Calculated properties

Co6Fe4MnPd5 in P-1 by DFT-r2SCAN -> net magnetization 1.8 μB per atom
B4MnTa3 in Pmm2 by DFT-PBEsol -> DOS within ~0.2 eV of E_F 0.362 states/eV per atom, spin polarisation near the Fermi level 18.85 %, highest spin moment of any atom 1.943 Bohr magnetons